Pd substituting for Fe in rhombohedral BiFeO3 (R3c) (1 in 6) was studied in DD-RSH-CAM (remark: doubtful), where its theoretical largest E<sub>g</sub> near the Fermi energy equals 1.688 eV. Mg3HfTi2Pd6 (Cmmm) was studied in r2SCAN meta-GGA, where its volume per atom equals 16.5 A^3/atom. The (001) surface of La-Pd-Au compound La<sub>2</sub>Pd<sub>2</sub>Au<sub>3</sub> (C2/m, monoclinic) (slab thickness = 13.4 Å) was studied in PET-OMAD-S (machine-learned potential), where its surface formation energy equals 1.08 J m-2. Y2Sc4InGaC2 (I4/mmm) was studied in HSEsol (remark: doubtful: differences from other cells or methods may come from unequal k-meshes, smearings or other settings), where its Voigt–Reuss–Hill shear modulus equals 88.29 GPa and its VRH Young's modulus equals 206.0 GPa. A neutral C vacancy in Y4CSn2 (I4/mmm) (35-atom cell, from the pure elements) was studied in r2SCAN+D3(BJ), where its formation energy E<sub>f</sub> equals 1.81 eV. Within HSE06 hybrid DFT, a neutral Fr monovacancy in francium copper fluoride (Fr<sub>2</sub>CuF<sub>5</sub>) (P4/mmm, tetragonal) (32-atom supercell, referenced to the pure elements) (remark: doubtful: it includes the strain energy of another functional's geometry) is found to have a formation energy E<sub>f</sub> of 7.26 eV. The (101) surface of Ru-Co-Al compound Ru<sub>4</sub>CoAl<sub>5</sub> (P4/mmm, tetragonal) (slab thickness = 11.6 Å) was studied in DFT-LDA, where its electron work function equals 4.20 eV. Within DFT (PBEsol), LaSbO<sub>4</sub> (lanthanum orthoantimonate) (I4<sub>1</sub>/a, tetragonal) is found to have a volume per atom of 14.1 A^3/atom. the Ca-Co-Ni-Ga compound CaCoNi<sub>2</sub>Ga<sub>4</sub> (R-3m, rhombohedral) was studied in MACE-MPA-0 (machine-learned potential), where its lowest optical-branch frequency at the BZ center (negative for an imaginary mode) equals 81.38 cm-1. The (001) surface of La-In-Ga compound La<sub>3</sub>In<sub>2</sub>Ga<sub>2</sub> (C2/m, monoclinic) (slab thickness = 7.8 Å) was studied in HISS, where its theoretical VBM–CBM gap equals 0.00 eV. Al<sub>8</sub>PAs<sub>6</sub>Sb (Pmm2, orthorhombic) was studied in HSE06 hybrid DFT, where its theoretical largest E<sub>g</sub> near the Fermi energy equals 1.618 eV and its theoretical highest occupied to lowest unoccupied eigenvalue gap equals 1.618 eV. Within HSE06 hybrid DFT, Se incorporated on the O sublattice (site 2 of 2) in NaZnSO<sub>4</sub>F (C2/c, monoclinic) (1 out of 16) is found to have a substitutional energy of 3.37 eV. Within HSE06 hybrid DFT, the (10-10) surface of Ti6Bi2P (P-62m) (12.5 Å film) is found to have a D(E) averaged from about 0.2 eV below to about 0.2 eV above E<sub>F</sub> of 0.457 states/eV per atom. Within r2SCAN meta-GGA, a neutral Sn monovacancy (next to 4 Si) in SnSi<sub>4</sub>C (Cm, monoclinic) (36-atom host supercell) is found to have a D(E) averaged from about 0.4 eV below to about 0.4 eV above E<sub>F</sub> of 0.205 states/eV per atom. Tl<sub>2</sub>HgSiTe<sub>4</sub> (001) (I-42m, tetragonal) (slab thickness = 14.0 Å) was studied in DFT (PBEsol), where its surface formation energy equals 0.54 J m-2. Within r2SCAN meta-GGA, the (100) surface of uranium iridium silicide (UIrSi<sub>3</sub>) (I4mm, tetragonal) (slab thickness = 4.1 Å) is found to have a D(E) averaged from about 0.2 eV below to about 0.2 eV above E<sub>F</sub> of 0.551 states/eV per atom, a spin polarisation near the Fermi level of 21.05 % and a maximum site-projected spin moment of 2.394 μB. Within r2SCAN+rVV10, NbMnAs (P-62m) (remark: not the ground state) is found to have a D(E) averaged from about 0.4 eV below to about 0.4 eV above E<sub>F</sub> of 0.753 states/eV per atom, a spin polarisation near the Fermi level of -10.50 % and a maximum site-projected spin moment of 3.404 μB. The (11-20) surface of lead cadmium tin selenide (Pb<sub>2</sub>Cd<sub>2</sub>SnSe<sub>5</sub>) (R-3m, rhombohedral) (slab thickness = 4.2 Å) was studied in SevenNet-0 (machine-learned potential), where its surface formation energy equals 0.10 J m-2. Within r2SCAN meta-GGA, the (11-20) surface of ScInS2 (P63/mmc) (7.3 Å film) is found to have a VBM depth below vacuum of 4.63 eV. 9R-barium ruthenium trioxide (R-3m, rhombohedral) was studied in HSE03, where its D(E) averaged from about 0.4 eV below to about 0.4 eV above E<sub>F</sub> equals 0.434 states/eV per atom. A neutral P monovacancy in barium palladium copper phosphide (BaPdCu<sub>5</sub>P<sub>2</sub>) (P4/mmm, tetragonal) (36-atom host supercell) was studied in r2SCAN meta-GGA, where its average outward displacement of the defect's nearest neighbors equals -0.039 Å and its maximum host-atom displacement Δr<sub>max</sub> equals 0.129 Å. Within DFT (PBEsol), barium ruthenium phosphide (BaRuP) (P4/nmm, tetragonal) is found to have a compression modulus of 37 GPa. Within PET-MAD-S 1.6 (machine-learned potential), the Zr-Pt-Ga compound Zr<sub>2</sub>Pt<sub>2</sub>Ga (C2/c, monoclinic) (remark: without LO-TO splitting) is found to have a highest optical phonon frequency at Γ of 244 cm-1. Within DFT (PBEsol), Bi incorporated on the Pt sublattice in a sheet of hafnium tin platinum sulfide (HfSnPtS<sub>6</sub>) (1 out of 4) is found to have a substitutional energy of 1.22 eV.